Calculated properties

(111) surface of SrF2, reaction Sr* + 2 F* + 2 HNMe2(g) → Sr vacancy + Sr(NMe2)2(g) + 2 HF(g) at a top Sr atom (originally bonded to 7 F), 1.29 nm² supercell by RPBE//r2SCAN+rVV10 (remark: r2SCAN+rVV10 missed its lab check on which materials etch) -> overall reaction energy per atom removed 8.46 eV